First-principles data

crystal & symmetry & case & theory & remark & result \\
\hline
Hf$_5$Ti$_2$C$_7$ & P-1, triclinic & Na-on-Hf substitution (site 3 of 3), 1 in 10 & HSE06 & - & average DOS within approximately ±0.4 eV of the Fermi level 0.222 states/eV per atom \\
Fe$_6$BGe$_2$ & P-62m, hexagonal & - & vdW-DF-cx & - & average DOS within approximately ±0.4 eV of the Fermi level 0.710 states/eV per atom; spin polarization near the Fermi level -45.40 %; highest spin moment of any atom 2.214 Bohr magnetons \\
cubic perovskite BaNbO3 & Pm-3m & Cs substituting for Ba, 1 in 8 & r2SCAN & - & average DOS within approximately ±0.4 eV of the Fermi level 0.270 states/eV per atom \\
Mn & P63/mmc & Ni substituting for Mn (site 1 of 2), 4.17% Ni & LDA & doubtful: the average over energy may be far from the value at the Fermi level itself, and can even change the other way & average DOS within approximately ±0.4 eV of the Fermi level 1.395 states/eV per atom \\
BaLa$_4$FeCu$_4$O$_{13}$ & P4/m, tetragonal & neutral La vacancy, 46-atom cell & r²SCAN+rVV10 & - & average DOS within approximately ±0.4 eV of the Fermi level 0.166 states/eV per atom; spin polarization near the Fermi level 10.49 %; net spin magnetization integrated over the cell 9.319 Bohr magnetons; highest spin moment of any atom 3.468 Bohr magnetons \\
LaAuGa$_2$Al$_4$ & P4/mmm, tetragonal & Hg-on-Au substitution, 25% Hg & r²SCAN-L & - & average DOS within approximately ±0.4 eV of the Fermi level 0.269 states/eV per atom \\
Sc$_4$CSb$_2$ & I4/mmm, tetragonal & - & r²SCAN+SOC & - & average DOS within approximately ±0.4 eV of the Fermi level 0.735 states/eV per atom \\
La7In & Fm-3m & - & HSE06 & - & average DOS within approximately ±0.4 eV of the Fermi level 1.152 states/eV per atom \\